{"compound": "2×1 H/Ge(001) surface with one C atom dimerized with the first atom", "system": "reaction H* + H* → H2(g) (recombinative desorption) at neighbouring atoms of two dimers in one row (Ge-H and Ge-H), 2.56 nm² supercell", "method": "transition-state theory on HSE06-D3(BJ)//r2SCAN+rVV10", "remark": "r2SCAN+rVV10 missed its lab check on barriers", "log10 of the rate constant in s⁻¹ at 300 °C": -1.9, "log10 of the rate constant in s⁻¹ at 400 °C": 0.4, "log10 of the rate constant in s⁻¹ at 500 °C": 2.0}
{"compound": "amorphous Al2O3 with 7.2 OH/nm²", "system": "reaction Mo(C6H6)2 → Mo(C6H6)* + C6H6 at a full inhibitor layer of bis(dimethylamino)dimethylsilane (bound by SiMe2(NMe2)2 + H* → SiC4H12N* + C2H7N; 1.8 per nm²), less one molecule per cell,, 10 Pa gas pressure, 1.11 nm² cell", "method": "transition-state theory on HSE06-D3(BJ)//r2SCAN+rVV10", "remark": "not checked against measurements; from a constrained structure, not a true saddle; one patch of a glass that a learned potential made; the slab has a lower form; the true top may be higher; with estimated vibrations", "Arrhenius activation energy of the surface reaction starting from the adsorbed state at 250 °C [eV]": 1.05, "log10[k(250 °C)/s⁻¹] for the adsorbed precursor state reacting": 3.4}
{"compound": "amorphous SiO2", "system": "reaction Si-O + NH3 → Si-NH2 + H-O of one molecule with one Si-O bond, at one 1.63 Å bond picked for a low transition state, with the attacked Si bonded to 4 O, and the leaving O to 2 Si at an angle of 143° to the bond", "method": "PBE0-D3(BJ) on r2SCAN+rVV10 geometries", "remark": "a learned potential made the glass", "theoretical HOMO–LUMO gap at Γ of the initial molecule-free cell [eV]": 8.24, "theoretical Eg (supercell, Γ, pre-reaction complex) [eV]": 7.61, "theoretical gamma-point energy gap of the simulation cell at the TS geometry [eV]": 7.06, "theoretical supercell band gap at Γ in the product state [eV]": 7.34}
{"compound": "AlFI3* -> AlI3* + F* on γ-TiAl(110) with Al termination", "method": "optB88-vdW//rev-vdW-DF2", "remark": "the same calculation in rev-vdW-DF2 missed its lab check; the path may rise further; only an estimate, as no saddle converged; a reactant or product has no intact minimum; further bonds break past the saddle", "ETS − EIS, with the adsorbed reactant as initial state [eV]": 0.90}
{"compound": "clean Si-Co-Si trilayer-terminated CoSi2(111)", "system": "N atom (in C6H18N3Si; bonded to 2 C and Si, and to Si of the surface; one of 2 alike) of reacted SiH(NMe2)3 (split into C6H18N3Si (on Co and Si) and H (on Co)), at a coverage of 0.91/nm²", "method": "r2SCAN+rVV10", "remark": "other products may be lower", "minimum bond distance r_min(N–C) [Å]": 1.48, "longest N–C bond length [Å]": 1.49, "N–Si bond length [Å]": 1.92, "d(N–Si_surf) [Å]": 2.01, "height above the topmost non-hydrogen atom of the adsorbate-free surface [Å]": 2.1}
{"compound": "regular Si-O bond near the interface of orthorhombic Hf0.5Zr0.5O2(100) on amorphous SiO2", "system": "0.6 Å into the amorphous SiO2 from interface 1, total charge 0, reaction: Si-O + H2 → Si-H + H-O", "method": "r2SCAN", "remark": "one path at one site in one model; may include a change elsewhere in the stack; not checked against measurements", "energy change from the isolated neutral site and gaseous H2 to the initial state [eV]": -0.06, "apparent activation energy relative to the separated neutral site and gas-phase H2 [eV]": 2.69, "formation energy of the final state from the neutral site and gas-phase H2 [eV]": 2.11}
{"compound": "substitutional H on an O site in amorphous gallium zinc oxide (Ga/Zn = 1/5)", "system": "H bound to a pair of Ga atoms at distances of 1.74 and 1.74 Å, q = +1, no O closer to H than the one at 2.64 Å", "method": "r2SCAN", "remark": "a learned potential made the glass; this method's wavenumbers just missed their lab check", "highest harmonic vibrational frequency of H [cm⁻¹]": 1492, "net Bader charge of H [e]": -0.49}
{"compound": "the aqueous cleavage of the Si-O bond of Si(OSiH3)F2-OSiH3 (a cluster model of SiO2) by H2O2 (keeping its O-O bond)", "system": "3 further explicit waters, etchant at 1 mol/L, associative path", "method": "B3LYP-D4/C-PCM", "remark": "this method missed its lab check", "free-energy increase ΔG at 25 °C between the two states identified by ωB97M-V as setting the barrier [kJ mol⁻¹]": 80.9}
{"compound": "SO2Cl2 → SOCl2 + O (gas phase)", "method": "CCSD(T)//ωB97X-D3(BJ)", "remark": "not checked against measurements", "D_0 [eV]": 3.99}
{"compound": "single K atom on freestanding monolayer h-BN with one N vacancy", "method": "HSE06+rVV10 on r2SCAN+rVV10 geometries", "remark": "the same calculation in r2SCAN+rVV10 missed its lab check", "adsorption energy at the most stable site, relative to the isolated atom (positive = bound) [eV]": 1.16, "ΔETS for atom permeation, referenced to the gas-phase atom [eV]": 6.56, "energy change from an adatom on the pristine sheet to the most stable site [eV]": -0.97, "transition-state energy for passing through the sheet, relative to an adatom on the pristine sheet [eV]": 6.75}
{"compound": "180° DW on (010) in o-Hf0.889La0.056Ta0.056O2 (Pca21)", "system": "same tetragonal pattern on both sides, polar layers in registry, one random alloy configuration, 216-site supercell", "method": "HSE06 on r2SCAN+rVV10 geometries", "remark": "not checked against measurements; a layer may have turned towards the monoclinic phase", "σDW [mJ/m²]": 256}
{"compound": "amorphous phase of In-Ga-Zn-O with 3:1:2 cation stoichiometry", "system": "O atom (bonded to 3 In and 1 Ga; 3.64 Å from the defect) at an O vacancy (charge 0; the missing O was bonded to 2 In and 1 Ga; nearest metals In at 1.5 Å, In at 1.6 Å, Ga at 2.9 Å, Ga at 3.1 Å and In at 3.4 Å)", "method": "r2SCAN", "remark": "such values missed their lab check; a learned potential made the glass; it may ionize in a larger cell; includes a lasting rearrangement of the glass", "¹⁷O C_Q [MHz]": 2.47, "quadrupole asymmetry parameter η": 0.87}
{"compound": "gas-phase reaction Ge(NEt2)2 → GeH(NEt2) + EtN=CHMe", "method": "r2SCAN-D4//PBE0-D3(BJ)", "remark": "not checked against measurements", "enthalpy of activation, ΔH‡, at T = 298 K for one step [kJ mol⁻¹]": 117.0}
{"compound": "AlAs", "space_group": "F-43m, no. 216", "system": "γ-line for a rigid shift of 1/2[1-10] on the (111) plane, on the shuffle plane, slip plane compressed equibiaxially by 2%", "method": "r2SCAN", "remark": "not checked against measurements", "unstable SFE with both in-plane and out-of-plane relaxation [mJ/m²]": 1076, "position of the unstable stacking fault as a fraction of the slip vector (normal and lateral relaxation)": 0.5}
{"compound": "gas-phase dissociative electron attachment e⁻ + GaBr3(OMe2) → GaBr2(OMe2) + Br⁻", "method": "PBE0-D3(BJ)//ωB97X-D3(BJ)", "remark": "not checked against measurements", "0 K thermochemical limit for the reaction [eV]": 0.46}
{"compound": "the gas-phase reaction H2 → 2 H", "method": "a collision-limit estimate on ωB97M-V//PBE0-D3(BJ) with Lindemann falloff", "remark": "not checked against measurements", "log10(k_max / s⁻¹) at 300 °C in 100 Pa N2, with k_max an upper bound on the rate constant": -31.6}
{"compound": "amorphous phase of In-Ga-Zn-O with 2:2:1 cation stoichiometry", "system": "O atom (bonded to 2 In, 1 Ga and 1 Zn; 3.28 Å from the defect) at interstitial H (charge -1; as a hydroxyl; nearest metals Ga at 2.3 Å, In at 2.5 Å, In at 2.7 Å, In at 2.9 Å and Zn at 3.2 Å)", "method": "HSE06 on r2SCAN geometries", "remark": "such values missed their lab check; a learned potential made the glass; metals trap two of the electrons, and in HSE06 such forms are almost never as stable as charge +1", "¹⁷O C_Q [MHz]": 3.71}
{"compound": "Si dangling bond bonded to two O atoms and one Si atom near the interface between SiO2 and Si(001) in model 2", "system": "0.9 Å into the amorphous SiO2 from interface 1, total charge 0, reaction: Si-H + HF → Si-F + H2", "method": "RPBE", "remark": "one path at one site in one model; not checked against measurements", "backward barrier [eV]": 2.64}
{"compound": "isolated Ir adatom at the A step of stepped Ru(0001) (square microfacet)", "method": "PBEsol", "remark": "the same calculation in r2SCAN+rVV10 missed its lab check on barriers", "Ea for hopping on the upper terrace [eV]": 0.659, "hop barrier for an adatom attached at the step's foot, moving along the step [eV]": 1.258, "step-descent barrier by hopping, from the upper step edge [eV]": 0.975, "ΔEES for the hopping mechanism, ETS(descent) − ETS(terrace) [eV]": 0.322, "Ea for step descent by exchange (initial state at the upper step edge) [eV]": 0.568, "ΔEES for the exchange mechanism, ETS(descent) − ETS(terrace) [eV]": -0.085}
{"compound": "gas-phase EI fragmentation ZnCl(OSiH3) + e⁻ → [Zn(OSiH3)]⁺ + Cl + 2e⁻", "method": "ωB97M-V//ωB97X-D3(BJ)", "remark": "not checked against measurements", "0 K thermochemical limit for the reaction [eV]": 13.21}
{"compound": "the reaction CH3NCH2* → CH3NCH* + H* on Si-terminated Mo3Si(110)", "method": "r2SCAN+rVV10//rev-vdW-DF2", "remark": "not checked against measurements", "reaction energy at infinite separation of the adsorbed species [eV]": 0.35}
{"compound": "amorphous phase of In-Ga-Zn-O with 1:3:2 cation stoichiometry", "system": "Ga atom (bonded to 4 O; 2.73 Å from the defect) at interstitial H (charge -1; as a hydroxyl; nearest metals Zn at 2.6 Å, Ga at 2.6 Å, Ga at 2.7 Å, In at 3.3 Å and In at 3.3 Å)", "method": "r2SCAN", "remark": "such values missed their lab check; a learned potential made the glass; metals trap two of the electrons, and in HSE06 such forms are almost never as stable as charge +1; the sign means little, as η is near 1", "⁷¹Ga NMR quadrupolar coupling parameter C_Q [MHz]": 18.4, "quadrupole asymmetry parameter η": 0.97}
{"compound": "gas-phase reaction SiI2 → SiI + I", "method": "a collision-limit estimate on ωB97M(2)//PBE0-D3(BJ)", "remark": "not checked against measurements", "upper limit of log10 k∞ (k∞ in s⁻¹) at 200 °C": -14.5, "upper limit of log10 k∞ (k∞ in s⁻¹) at 300 °C": -9.2, "upper limit of log10 k∞ (k∞ in s⁻¹) at 400 °C": -5.5}
{"compound": "reaction Cu(dmap)2* → Cu(CH3N(CH3)CH2C(CH3)O)(dmap)* + H* on Al-terminated θ-CuAl2(001) precovered with 15.9 Al per nm²", "system": "1.83 nm² cell, dmap: 1-dimethylamino-2-propoxide", "method": "harmonic transition-state theory on optB88-vdW//rev-vdW-DF2", "remark": "the same calculation in rev-vdW-DF2 missed its lab check on clean surfaces' barriers; an adsorbed state may be short-lived; may be too fast, as any rise to the separated fragments isn't counted", "log10 of the forward rate coefficient in s⁻¹ at 200 °C": -1.2, "log10 of the forward rate coefficient in s⁻¹ at 300 °C": 1.3, "log10 of the forward rate coefficient in s⁻¹ at 400 °C": 3.1}